Relaxed structures from a DFT study of an O vacancy holding one H in amorphous In-Ga-Sn oxide (In:Ga:Sn = 1:1:1)

They can include metastable forms and reference structures, such as a clean host or a free molecule. Learned potentials proposed many of the starting structures, and made any amorphous part.

A periodic cell (Ga19HIn19O94Sn19, net moment 1 μB), relaxed in HSE06:
152
Lattice="12.4756 0 0 0 12.4756 0 0 0 12.4756" pbc="T T T"
O 5.797 4.35 0.046
O 1.528 0.189 0.119
O 8.117 7.456 0.077
O 0.022 9.937 0.067
Sn 9.818 6.351 0.19
In 2.109 10.391 0.234
O 11.096 0.227 0.263
Sn 0.416 4.218 0.419
O 3.316 5.812 0.479
Sn 7.462 1.435 0.585
O 4.174 1.799 0.598
Sn 3.937 3.849 0.58
O 2.006 3.055 0.657
O 3.941 11.422 0.683
O 11.56 5.616 0.922
In 4.671 7.432 1.027
O 9.565 10.194 0.994
Ga 10.418 1.831 1.094
Ga 7.059 4.69 1.317
O 2.98 8.591 1.341
O 8.905 4.921 1.383
O 5.908 9.181 1.445
O 6.197 0.213 1.509
Sn 2.478 1.234 1.527
Sn 11.291 9.166 1.526
In 7.979 8.909 1.735
O 8.952 0.792 1.858
O 6.945 2.892 1.924
O 6.055 6.089 2.003
Sn 5.348 10.972 2.092
O 9.832 7.851 2.321
O 1.622 10.619 2.315
O 0.259 7.895 2.449
O 10.958 2.973 2.538
O 0.829 4.615 2.451
O 3.95 3.534 2.578
Ga 12.215 6.142 2.604
O 0.783 1.321 2.708
Ga 1.892 8.845 2.787
In 5.438 1.908 3.044
O 3.643 0.709 3.082
O 7.437 10.602 3.069
Ga 9.597 4.235 3.16
O 11.378 10.37 3.234
In 0.318 11.832 3.284
Ga 8.29 12.274 3.264
Ga 0.169 3.03 3.357
O 10.802 5.695 3.647
O 7.475 7.843 3.681
O 4.671 10.874 3.908
O 8.283 5.375 3.983
O 6.854 0.596 4.125
In 6.235 6.21 4.084
O 4.173 6.264 4.088
In 3.097 4.414 4.243
Sn 9.386 7.138 4.199
O 8.971 2.862 4.294
O 9.632 12.223 4.539
O 2.272 8.724 4.555
O 5.492 3.059 4.789
O 1.244 3.306 4.794
O 9.306 9.136 4.943
In 7.104 9.349 5.025
Sn 3.578 12.18 4.95
O 1.476 11.673 5.062
O 1.827 5.912 5.262
Sn 10.586 10.563 5.333
In 7.415 3.597 5.51
O 5.067 8.555 5.547
O 2.939 1.503 5.594
Sn 3.422 7.293 5.635
H 11.843 11.717 5.587
In 9.974 1.603 5.672
Ga 6.785 0.052 5.89
O 11.494 4.087 5.902
O 6.713 5.496 6.005
O 12.077 9.117 6.012
O 10.024 6.816 6.077
In 0.943 1.252 6.203
Sn 1.559 9.813 6.193
O 5.061 0.482 6.273
O 3.541 4.181 6.335
O 3.389 10.768 6.403
O 6.543 10.752 6.424
Sn 0.878 4.639 6.499
O 8.222 0.86 6.63
Sn 4.531 2.427 6.556
O 9.076 3.267 6.927
O 7.446 8.151 6.896
Ga 4.911 9.842 6.875
O 2.264 8.113 7.047
Sn 10.206 4.986 7.085
Ga 11.313 7.841 7.115
O 4.545 6.601 7.249
O 6.386 2.763 7.316
O 9.906 10.74 7.318
O 11.297 1.1 7.419
O 0.879 2.865 7.549
O 11.961 6.165 7.556
Sn 6.649 6.468 7.743
O 1.9 0.483 7.955
Ga 7.944 2.096 8.018
O 8.669 5.669 8.241
In 8.701 9.152 8.192
O 1.208 10.169 8.157
Sn 3.736 5.06 8.276
O 1.733 5.195 8.282
O 3.815 2.873 8.485
O 4.401 9.412 8.584
Ga 11.875 2.459 8.71
O 10.545 8.359 8.71
In 10.754 11.963 8.799
O 11.006 4.11 8.872
O 5.676 4.993 8.917
Ga 2.363 1.938 9.072
In 2.427 8.4 9.127
O 8.324 0.609 9.233
O 6.977 7.591 9.43
Sn 2.002 11.535 9.353
O 8.289 3.111 9.648
In 12.36 5.791 9.627
O 7.608 10.137 9.585
O 3.363 6.614 9.769
Ga 9.053 4.838 9.857
O 0.57 7.753 9.948
O 10.823 1.352 10.069
O 0.803 2.255 10.057
In 5.707 9.319 10.131
O 0.174 11.93 10.07
O 3.134 0.533 10.187
Ga 7.412 11.816 10.214
In 6.047 3.736 10.539
O 10.317 10.704 10.497
Ga 9.09 1.702 10.614
O 2.532 10.055 10.626
In 11.619 9.039 10.673
O 5.723 11.375 10.735
O 10.374 5.654 10.855
O 3.779 3.992 10.967
O 7.637 5.225 11.022
Ga 2.853 5.621 11.166
Ga 6.997 6.92 11.157
O 6.345 1.735 11.34
O 1.042 5.156 11.274
Sn 0.03 0.95 11.431
In 4.608 0.345 11.646
O 5.424 7.785 11.567
O 8.37 12.409 11.732
Ga 9.897 11.403 12.167
O 9.078 2.441 12.317
O 10.859 8.008 12.334
O 11.84 2.617 12.474

A periodic cell (Ga19HIn19O94Sn19, charge -1), relaxed in r2SCAN:
152
Lattice="12.4756 0 0 0 12.4756 0 0 0 12.4756" pbc="T T T"
O 1.545 0.131 0.003
O 5.809 4.308 0.004
O 12.407 9.994 0.046
O 8.097 7.404 0.069
Sn 9.832 6.326 0.201
O 11.105 0.223 0.28
In 2.019 10.377 0.288
O 3.342 5.792 0.456
Sn 7.529 1.389 0.63
Sn 3.941 3.807 0.558
Sn 0.48 4.216 0.559
O 4.251 1.786 0.669
O 2.036 2.984 0.798
O 9.449 10.164 0.916
O 3.788 11.548 0.858
O 11.538 5.577 0.999
Ga 10.476 1.845 1.092
In 4.61 7.415 1.055
O 6.213 0.041 1.211
Ga 7.067 4.656 1.28
O 8.916 4.883 1.389
O 2.903 8.601 1.369
O 5.811 9.171 1.405
Sn 2.559 1.008 1.486
Sn 11.206 9.21 1.522
In 7.891 8.842 1.705
O 9.015 0.744 1.935
O 6.976 2.859 1.934
O 6.083 6.07 1.963
Sn 5.358 10.971 2.145
O 1.153 5.066 2.342
O 9.772 7.849 2.317
O 1.528 10.663 2.385
O 11.097 3.035 2.477
O 0.174 8.028 2.506
O 0.853 1.15 2.568
O 4.116 3.719 2.561
Ga 12.245 6.24 2.628
Ga 1.849 8.897 2.844
O 7.35 10.556 3.03
In 5.414 2.015 3.065
Ga 9.673 4.274 3.136
O 11.139 10.508 3.127
O 3.707 0.766 3.153
In 0.179 11.831 3.429
Ga 8.385 12.153 3.352
Ga 0.069 2.538 3.567
O 10.838 5.728 3.679
O 7.403 7.797 3.672
In 2.764 4.709 3.781
O 4.604 10.822 3.934
O 6.866 0.568 4.007
O 8.3 5.352 3.987
O 4.125 6.372 3.994
In 6.194 6.105 4.052
Sn 9.359 7.151 4.217
O 9.077 2.885 4.267
O 1.27 3.427 4.575
O 2.294 8.752 4.589
O 11.89 1.224 4.735
O 5.551 3.135 4.8
O 9.217 9.104 5.003
In 7.01 9.303 5.026
Sn 3.556 12.18 4.974
O 1.747 6 5.242
Sn 10.062 10.893 5.16
O 1.399 11.636 5.169
In 7.484 3.6 5.492
O 2.841 1.479 5.639
Sn 3.413 7.287 5.645
O 5.037 8.58 5.603
H 11.613 11.498 5.562
Ga 6.821 0.104 5.816
In 10.223 1.98 5.786
O 11.515 3.988 5.977
O 6.713 5.482 6.002
O 12.128 9.101 6.02
O 10.023 6.838 6.098
O 5.083 0.556 6.154
O 3.373 4.217 6.317
Sn 1.525 9.775 6.259
O 8.35 0.928 6.448
In 0.902 1.004 6.353
Sn 1.053 4.493 6.424
O 6.536 10.805 6.404
Sn 4.477 2.494 6.473
O 3.373 10.792 6.456
O 7.392 8.145 6.914
Ga 4.903 9.882 6.92
O 9.082 3.348 6.975
Sn 10.276 5.058 7.125
Ga 11.366 7.888 7.104
O 2.295 8.085 7.098
O 4.552 6.567 7.243
O 6.401 2.703 7.281
O 9.754 10.818 7.289
O 11.351 1.08 7.498
O 0.919 2.768 7.503
O 11.948 6.196 7.608
Sn 6.654 6.44 7.755
O 2.001 0.42 8.048
Ga 7.964 2.047 7.971
In 8.711 9.153 8.134
Sn 3.72 5.04 8.285
O 1.698 5.129 8.306
O 8.692 5.687 8.278
O 1.249 10.127 8.264
O 3.866 2.856 8.463
O 4.401 9.435 8.629
Ga 11.947 2.46 8.75
O 10.573 8.423 8.704
In 10.691 11.957 8.796
O 11.028 4.079 8.903
O 5.683 4.957 8.918
Ga 2.475 1.894 9.146
O 8.354 0.554 9.155
In 2.437 8.386 9.173
O 6.959 7.542 9.459
Sn 2.049 11.501 9.472
O 8.304 3.064 9.627
O 7.616 10.094 9.573
In 12.395 5.752 9.652
O 3.371 6.575 9.771
Ga 9.091 4.794 9.862
O 0.598 7.72 10.019
O 10.831 1.361 10.092
O 0.872 2.244 10.058
O 0.173 11.916 10.073
In 5.728 9.26 10.165
Ga 7.441 11.775 10.195
O 3.25 0.513 10.257
In 6.087 3.666 10.503
O 10.291 10.699 10.479
Ga 9.083 1.667 10.624
In 11.599 9.023 10.645
O 2.588 10.01 10.73
O 5.771 11.309 10.793
O 3.74 3.924 10.947
O 10.397 5.64 10.861
O 7.672 5.16 11.034
Ga 2.837 5.579 11.164
Ga 6.966 6.833 11.172
O 6.423 1.705 11.33
O 1.043 5.11 11.334
Sn 0.027 0.955 11.428
O 5.396 7.711 11.584
In 4.736 0.306 11.743
O 8.44 12.45 11.666
Ga 9.925 11.395 12.16
O 9.11 2.437 12.347
O 10.864 7.989 12.339
O 11.879 2.639 12.457

A periodic cell (Ga19HIn19O94Sn19, charge -1), relaxed in HSE06:
152
Lattice="12.4756 0 0 0 12.4756 0 0 0 12.4756" pbc="T T T"
O 1.532 0.14 0.016
O 5.809 4.3 0.018
O 12.407 9.967 0.049
O 8.102 7.395 0.077
Sn 9.822 6.308 0.185
O 11.096 0.229 0.266
In 2.014 10.372 0.295
O 3.368 5.79 0.447
Sn 7.516 1.391 0.625
O 4.223 1.782 0.648
Sn 3.945 3.802 0.562
Sn 0.482 4.216 0.55
O 2.035 2.999 0.832
O 9.448 10.154 0.897
O 3.785 11.544 0.859
O 11.523 5.554 0.982
In 4.619 7.426 1.039
Ga 10.47 1.843 1.089
O 6.211 0.03 1.192
Ga 7.056 4.656 1.297
O 8.906 4.884 1.386
O 2.909 8.591 1.37
O 5.821 9.17 1.417
Sn 2.552 1.015 1.488
Sn 11.199 9.215 1.521
In 7.897 8.847 1.712
O 8.997 0.744 1.926
O 6.956 2.849 1.93
O 6.078 6.079 1.969
Sn 5.361 10.969 2.131
O 1.15 5.105 2.308
O 9.768 7.88 2.345
O 1.525 10.637 2.383
O 11.09 3.012 2.487
O 0.165 8.03 2.492
O 0.857 1.116 2.587
O 4.116 3.726 2.559
Ga 12.222 6.249 2.595
Ga 1.849 8.878 2.841
O 7.345 10.56 3.021
In 5.409 2.031 3.088
Ga 9.671 4.284 3.138
O 11.131 10.526 3.1
O 3.699 0.796 3.152
Ga 8.362 12.154 3.332
In 0.192 11.797 3.436
Ga 0.068 2.507 3.57
In 2.745 4.739 3.73
O 10.83 5.738 3.657
O 7.411 7.811 3.688
O 4.589 10.852 3.904
O 6.862 0.572 4.004
O 8.299 5.377 3.973
O 4.143 6.353 4.017
In 6.207 6.125 4.053
Sn 9.362 7.158 4.223
O 9.083 2.921 4.296
O 1.28 3.436 4.532
O 2.293 8.726 4.588
O 11.892 1.23 4.767
O 5.564 3.125 4.822
O 9.222 9.112 5.025
In 7.021 9.293 5.05
Sn 3.562 12.19 4.965
Sn 10.03 10.916 5.152
O 1.398 11.624 5.173
O 1.784 5.971 5.255
In 7.488 3.614 5.515
H 11.604 11.459 5.528
Sn 3.425 7.276 5.647
O 5.041 8.578 5.605
O 2.844 1.463 5.657
Ga 6.827 0.113 5.81
In 10.231 2 5.799
O 11.552 4.012 6.003
O 6.735 5.499 6.001
O 12.161 9.099 6.049
O 5.088 0.559 6.144
O 10.044 6.83 6.084
O 3.381 4.189 6.341
Sn 1.549 9.762 6.259
O 8.349 0.948 6.444
In 0.907 0.971 6.365
Sn 1.102 4.442 6.401
O 3.379 10.791 6.424
O 6.529 10.809 6.388
Sn 4.485 2.483 6.484
O 7.396 8.151 6.934
Ga 4.896 9.883 6.914
O 9.102 3.361 6.982
Sn 10.305 5.069 7.142
Ga 11.355 7.907 7.118
O 2.334 8.09 7.098
O 4.561 6.543 7.233
O 6.407 2.704 7.284
O 9.751 10.852 7.286
O 11.354 1.076 7.508
O 0.935 2.738 7.492
O 11.913 6.234 7.66
Sn 6.654 6.439 7.757
Ga 7.971 2.057 7.974
O 1.998 0.393 8.056
In 8.707 9.193 8.121
Sn 3.716 5.033 8.276
O 1.696 5.112 8.277
O 8.695 5.683 8.267
O 1.292 10.118 8.262
O 3.862 2.841 8.467
O 4.404 9.441 8.626
Ga 11.96 2.456 8.743
O 10.552 8.471 8.7
In 10.699 11.96 8.804
O 11.062 4.078 8.904
O 5.669 4.948 8.915
Ga 2.477 1.866 9.139
O 8.335 0.569 9.161
In 2.424 8.385 9.175
O 6.936 7.537 9.456
Sn 2.039 11.49 9.487
O 8.316 3.068 9.63
In 12.413 5.744 9.646
O 7.613 10.104 9.57
O 3.341 6.56 9.759
Ga 9.067 4.804 9.856
O 0.581 7.722 10.018
O 10.829 1.354 10.095
O 0.875 2.223 10.053
In 5.731 9.271 10.148
O 0.174 11.923 10.072
Ga 7.434 11.784 10.194
O 3.243 0.49 10.259
In 6.07 3.679 10.518
O 10.308 10.703 10.484
Ga 9.084 1.669 10.625
In 11.577 9.002 10.663
O 2.567 10.006 10.739
O 5.767 11.316 10.783
O 10.374 5.636 10.855
O 3.749 3.923 10.964
O 7.644 5.17 11.017
Ga 2.845 5.571 11.166
Ga 6.968 6.852 11.172
O 6.412 1.718 11.34
O 1.048 5.106 11.334
Sn 0.023 0.952 11.426
O 5.407 7.743 11.581
In 4.73 0.299 11.744
O 8.434 12.453 11.661
Ga 9.916 11.4 12.155
O 9.103 2.425 12.351
O 10.852 7.974 12.356
O 11.894 2.632 12.467

A periodic cell (Ga19HIn19O94Sn19, charge +1), relaxed in r2SCAN:
152
Lattice="12.4756 0 0 0 12.4756 0 0 0 12.4756" pbc="T T T"
O 8.175 7.467 0.091
O 12.463 10.004 0.125
Sn 9.869 6.323 0.221
O 11.186 0.22 0.301
In 2.079 10.46 0.261
O 4.244 1.876 0.482
Sn 3.943 3.916 0.465
Sn 7.542 1.403 0.585
Sn 0.414 4.196 0.622
O 3.31 5.883 0.631
O 2.063 3.08 0.653
O 3.858 11.638 0.806
In 4.694 7.486 1.02
O 9.597 10.201 1.044
Ga 10.486 1.843 1.061
O 11.558 5.604 1.103
Ga 7.078 4.709 1.206
O 2.993 8.702 1.329
O 5.949 9.206 1.289
O 8.927 4.904 1.379
O 6.215 0.254 1.467
Sn 2.609 1.173 1.452
Sn 11.3 9.128 1.584
O 7.01 2.928 1.836
In 7.991 8.861 1.752
O 9.021 0.772 1.903
O 6.076 6.082 1.926
Sn 5.437 10.979 1.977
O 0.804 1.316 2.368
O 11.06 3.055 2.416
O 9.816 7.834 2.384
O 1.586 10.709 2.415
O 4.098 3.654 2.485
O 0.277 7.926 2.516
O 0.977 4.717 2.599
Ga 12.266 6.157 2.775
Ga 1.922 8.906 2.821
In 5.523 2.08 3.047
O 7.397 10.581 3.025
Ga 9.651 4.232 3.094
O 3.699 0.951 3.2
In 0.138 11.996 3.17
O 11.361 10.368 3.327
Ga 8.294 12.209 3.262
Ga 0.023 2.625 3.539
O 10.785 5.677 3.737
O 7.369 7.783 3.695
O 4.633 10.727 3.735
In 2.804 4.498 3.9
O 8.249 5.3 3.958
In 6.162 6.058 4.032
O 6.819 0.604 4.054
O 4.117 6.237 4.08
O 9.083 2.838 4.235
Sn 9.31 7.086 4.247
O 11.783 1.146 4.578
O 2.3 8.629 4.566
O 1.337 2.994 4.741
O 9.514 12.008 4.659
O 5.737 3.3 4.762
Sn 3.697 12.099 4.755
O 1.671 12.43 4.829
O 9.187 9.048 4.979
In 6.996 9.3 5.065
O 1.714 5.947 5.225
Sn 10.583 10.382 5.305
H 1.308 11.626 5.322
In 7.661 3.733 5.497
In 9.936 1.45 5.595
Sn 3.405 7.181 5.71
O 5.004 8.495 5.676
Ga 6.615 0.164 5.824
O 4.804 0.861 5.991
O 3.262 4.017 5.99
O 11.728 4.014 5.97
O 6.75 5.55 6.037
O 11.88 8.87 5.992
O 9.929 6.679 6.135
In 0.737 1.378 6.209
Sn 1.367 9.656 6.187
O 3.285 10.838 6.262
O 6.279 10.882 6.274
Sn 4.741 2.864 6.527
O 8.086 0.88 6.579
Sn 1.125 4.61 6.573
O 9.226 3.151 6.907
O 7.404 8.221 6.942
Ga 4.753 9.879 6.868
Sn 10.347 4.88 7.094
O 2.25 8.082 7.096
Ga 11.164 7.71 7.205
O 10.049 10.737 7.292
O 11.372 1.101 7.44
O 6.509 2.94 7.409
O 4.494 6.383 7.368
O 1.005 2.875 7.639
O 11.974 6.126 7.649
O 2.006 0.533 7.763
Sn 6.717 6.468 7.788
Ga 8.025 2.077 8.012
O 8.732 5.573 8.246
In 8.704 9.175 8.244
O 1.2 10.156 8.223
O 3.888 3.058 8.423
O 1.811 5.243 8.418
O 4.335 9.557 8.614
Ga 11.924 2.434 8.78
O 10.493 8.32 8.805
In 10.921 11.907 8.803
Ga 2.415 2.02 8.912
O 11.03 4.051 8.94
Sn 3.788 5.168 8.873
O 8.357 0.613 9.219
O 5.819 5.117 9.163
In 2.369 8.52 9.177
Sn 2.097 11.602 9.268
O 7.48 10.271 9.403
O 7.11 7.637 9.459
O 8.4 3.107 9.656
In 12.408 5.779 9.708
Ga 9.234 4.835 9.869
O 3.297 0.614 9.981
O 0.901 2.25 10.038
O 3.33 6.874 10.02
O 0.589 7.761 10.038
O 0.265 11.97 10.027
O 10.887 1.314 10.08
In 5.697 9.316 10.138
Ga 7.418 11.854 10.254
In 6.426 3.675 10.509
O 10.34 10.693 10.501
Ga 9.162 1.647 10.619
In 11.618 9.022 10.719
O 2.593 10.183 10.668
O 3.565 4.321 10.848
O 10.513 5.678 10.887
O 5.808 11.308 10.973
O 7.869 5.236 11.131
Ga 7.073 6.9 11.167
O 6.457 1.673 11.278
Sn 0.105 0.982 11.428
Ga 2.648 5.918 11.395
O 0.939 5.275 11.487
O 5.477 7.737 11.541
In 4.619 0.373 11.578
O 8.476 12.404 11.727
Ga 9.994 11.38 12.202
O 9.133 2.439 12.307
O 1.663 0.205 12.435
O 11.86 2.656 12.4
O 5.806 4.375 12.366
O 10.915 7.984 12.394

A periodic cell (Ga19HIn19O94Sn19, charge +1), relaxed in HSE06:
152
Lattice="12.4756 0 0 0 12.4756 0 0 0 12.4756" pbc="T T T"
O 8.179 7.463 0.103
O 12.469 9.978 0.141
Sn 9.857 6.308 0.205
O 11.177 0.232 0.269
In 2.081 10.454 0.265
O 4.216 1.876 0.468
Sn 3.944 3.914 0.471
Sn 7.543 1.405 0.583
Sn 0.425 4.21 0.622
O 3.341 5.882 0.607
O 2.062 3.089 0.683
O 3.867 11.62 0.788
Ga 10.488 1.841 1.048
In 4.702 7.494 1.008
O 9.609 10.202 1.029
O 11.532 5.581 1.088
Ga 7.064 4.71 1.231
O 2.992 8.683 1.323
O 5.957 9.204 1.304
O 6.219 0.236 1.422
Sn 2.597 1.182 1.448
O 8.915 4.908 1.379
Sn 11.291 9.134 1.591
O 6.997 2.918 1.834
In 7.998 8.871 1.759
O 9.016 0.775 1.894
O 6.066 6.087 1.94
Sn 5.447 10.981 1.962
O 0.807 1.259 2.392
O 11.061 3.034 2.424
O 9.806 7.874 2.42
O 1.599 10.682 2.418
O 4.093 3.655 2.486
O 1.019 4.808 2.544
O 0.259 7.939 2.506
Ga 12.249 6.172 2.742
Ga 1.926 8.881 2.816
O 7.407 10.586 3
In 5.521 2.095 3.058
Ga 9.658 4.239 3.096
O 3.712 0.948 3.173
In 0.193 11.943 3.234
O 11.353 10.372 3.347
Ga 8.299 12.204 3.251
Ga 12.466 2.545 3.545
O 10.778 5.69 3.714
O 7.369 7.784 3.714
O 4.65 10.751 3.713
In 2.785 4.506 3.888
O 6.82 0.6 4.034
O 8.246 5.306 3.954
In 6.162 6.071 4.043
O 4.127 6.21 4.122
O 9.104 2.857 4.256
Sn 9.303 7.083 4.252
O 11.782 1.102 4.615
O 2.3 8.596 4.557
O 1.286 3.011 4.713
O 9.507 12.001 4.664
Sn 3.729 12.111 4.739
O 5.76 3.295 4.769
O 1.717 12.466 4.849
O 9.169 9.037 5.01
In 6.989 9.273 5.094
O 1.74 5.925 5.257
Sn 10.557 10.371 5.306
H 1.391 11.664 5.351
In 7.671 3.749 5.5
In 9.926 1.445 5.604
Sn 3.399 7.182 5.716
O 5 8.493 5.69
Ga 6.631 0.159 5.805
O 3.238 3.929 5.947
O 4.825 0.868 5.968
O 11.736 4.039 6.006
O 6.772 5.565 6.04
O 11.852 8.894 6.011
O 9.935 6.664 6.124
In 0.737 1.368 6.226
Sn 1.359 9.674 6.167
O 3.309 10.857 6.232
O 6.289 10.879 6.263
Sn 4.748 2.859 6.518
O 8.081 0.899 6.571
Sn 1.142 4.575 6.564
O 9.224 3.166 6.911
Ga 4.743 9.888 6.864
O 7.396 8.219 6.969
Sn 10.355 4.888 7.115
O 2.261 8.114 7.085
Ga 11.143 7.717 7.21
O 10.055 10.761 7.287
O 11.376 1.095 7.446
O 6.503 2.949 7.397
O 4.487 6.344 7.354
O 1.004 2.857 7.636
O 11.941 6.148 7.686
O 2.006 0.525 7.776
Sn 6.711 6.457 7.796
Ga 8.014 2.096 8.008
O 8.732 5.575 8.246
In 8.701 9.195 8.233
O 1.232 10.166 8.222
O 3.872 3.061 8.4
O 1.807 5.223 8.4
O 4.343 9.555 8.611
Ga 11.919 2.431 8.781
O 10.469 8.346 8.797
In 10.959 11.895 8.801
Ga 2.416 2.009 8.912
O 11.033 4.048 8.948
Sn 3.78 5.159 8.868
O 8.307 0.639 9.218
O 5.807 5.097 9.158
In 2.355 8.527 9.17
Sn 2.097 11.603 9.281
O 7.077 7.621 9.456
O 7.519 10.244 9.46
O 8.395 3.117 9.662
In 12.412 5.784 9.709
Ga 9.227 4.839 9.865
O 3.292 0.608 9.991
O 0.896 2.243 10.034
O 3.304 6.864 9.998
O 0.572 7.769 10.033
O 0.274 11.991 10.022
O 10.877 1.307 10.073
In 5.702 9.32 10.121
Ga 7.412 11.858 10.246
In 6.434 3.693 10.53
O 10.379 10.694 10.502
Ga 9.153 1.644 10.611
In 11.606 9.002 10.747
O 2.572 10.183 10.671
O 3.568 4.318 10.847
O 10.503 5.686 10.878
O 5.786 11.329 10.914
O 7.865 5.254 11.125
Ga 7.075 6.919 11.171
O 6.456 1.699 11.3
Sn 0.105 0.988 11.425
Ga 2.658 5.909 11.387
O 0.943 5.279 11.487
O 5.484 7.766 11.541
In 4.622 0.375 11.583
O 8.476 12.406 11.711
Ga 9.994 11.386 12.188
O 9.133 2.428 12.303
O 1.652 0.211 12.446
O 11.886 2.655 12.418
O 5.804 4.374 12.382
O 10.9 7.973 12.418

A periodic cell (Ga19HIn19O94Sn19, charge +1), relaxed in r2SCAN:
152
Lattice="12.4756 0 0 0 12.4756 0 0 0 12.4756" pbc="T T T"
O 8.127 7.483 0.121
Sn 9.813 6.304 0.156
O 12.447 9.993 0.183
O 11.179 0.234 0.256
In 2.039 10.498 0.325
Sn 3.951 3.958 0.447
O 4.243 1.929 0.459
Sn 7.566 1.396 0.58
Sn 0.403 4.23 0.611
O 3.323 5.943 0.613
O 2.064 3.125 0.701
O 3.793 11.671 0.884
Ga 10.509 1.856 1.018
O 9.541 10.23 1.044
O 11.511 5.623 1.064
In 4.655 7.552 1.069
O 6.22 0.106 1.192
Ga 7.056 4.73 1.225
Sn 2.591 1.19 1.404
O 8.91 4.9 1.362
O 2.921 8.758 1.415
O 5.848 9.258 1.488
Sn 11.221 9.136 1.592
O 6.994 2.921 1.812
In 7.919 8.883 1.795
O 9.039 0.772 1.894
O 6.089 6.133 1.937
Sn 5.371 11.07 2.157
O 0.81 1.285 2.392
O 11.09 3.082 2.367
O 9.755 7.879 2.417
O 4.182 3.824 2.463
O 1.001 4.848 2.533
O 0.219 7.975 2.526
O 1.57 10.808 2.585
Ga 12.224 6.204 2.724
Ga 1.832 8.972 2.888
O 3.691 1.097 3.098
In 5.487 2.179 3.053
Ga 9.666 4.245 3.072
O 7.385 10.612 3.126
O 11.316 10.345 3.327
In 0.036 12.022 3.253
Ga 8.341 12.23 3.287
Ga 0.037 2.652 3.497
O 10.772 5.7 3.71
In 2.811 4.598 3.841
O 7.346 7.785 3.763
O 6.806 0.641 3.936
O 8.248 5.286 3.939
O 4.554 11.04 3.924
In 6.157 6.023 4.042
O 4.119 6.329 4.081
O 9.171 2.847 4.241
Sn 9.285 7.085 4.26
O 11.921 1.207 4.596
O 1.385 3.12 4.613
O 2.187 8.685 4.642
O 9.633 12.054 4.629
O 5.778 3.377 4.755
Sn 3.313 12.34 4.782
O 9.186 9.038 5.043
In 6.976 9.298 5.141
O 1.746 5.977 5.251
Sn 10.593 10.367 5.307
In 7.716 3.714 5.492
In 10.041 1.465 5.63
O 0.102 11.294 5.623
Ga 6.527 0.178 5.71
O 4.942 8.563 5.705
Sn 3.414 7.186 5.758
O 4.783 0.92 5.95
O 11.751 4.037 5.924
In 1.188 1.34 5.981
O 3.284 4.012 5.953
O 6.813 5.558 6.038
O 11.953 8.865 5.997
O 9.967 6.683 6.128
O 3.074 10.825 6.247
Sn 1.389 9.62 6.282
O 6.246 10.919 6.307
O 8.021 0.94 6.442
H 12.368 11.862 6.393
Sn 4.776 2.89 6.521
Sn 1.158 4.577 6.536
Ga 4.646 10.006 6.813
O 9.278 3.123 6.92
O 7.399 8.209 6.971
Sn 10.388 4.874 7.084
Ga 11.207 7.702 7.193
O 2.254 8.031 7.171
O 10.058 10.72 7.279
O 11.441 0.966 7.38
O 6.539 3.005 7.411
O 4.517 6.343 7.362
O 1.064 2.775 7.491
O 12.007 6.124 7.64
O 2.107 0.478 7.819
Sn 6.729 6.44 7.8
Ga 8.017 2.047 7.96
O 8.762 5.568 8.229
In 8.74 9.174 8.213
O 1.143 10.164 8.235
O 3.911 3.048 8.421
O 1.817 5.164 8.414
Ga 11.987 2.361 8.628
O 4.264 9.684 8.594
O 10.522 8.315 8.783
In 10.933 11.879 8.819
Ga 2.483 1.97 8.945
O 11.11 3.998 8.879
Sn 3.795 5.142 8.881
O 8.361 0.606 9.154
O 5.824 5.106 9.187
In 2.358 8.523 9.224
Sn 2.145 11.577 9.317
O 7.553 10.219 9.448
O 7.039 7.614 9.469
O 8.42 3.105 9.639
In 12.44 5.718 9.68
Ga 9.247 4.821 9.846
O 10.896 1.303 10.024
O 0.911 2.247 9.957
O 3.355 6.873 9.999
O 0.289 11.959 10.022
O 3.312 0.604 10.085
O 0.594 7.724 10.057
In 5.69 9.327 10.066
Ga 7.428 11.848 10.2
In 6.475 3.68 10.523
O 10.371 10.666 10.507
Ga 9.174 1.635 10.586
In 11.625 8.991 10.731
O 2.546 10.145 10.716
O 10.542 5.647 10.85
O 5.78 11.334 10.826
O 3.544 4.338 10.855
O 7.913 5.289 11.124
Ga 7.018 6.92 11.197
O 6.499 1.702 11.279
Sn 0.097 1.002 11.37
Ga 2.65 5.955 11.389
O 0.949 5.295 11.486
O 5.467 7.846 11.592
In 4.708 0.358 11.668
O 8.502 12.424 11.657
Ga 9.985 11.382 12.188
O 9.15 2.439 12.285
O 5.817 4.447 12.345
O 1.617 0.213 12.423
O 11.886 2.671 12.364
O 10.846 7.993 12.389
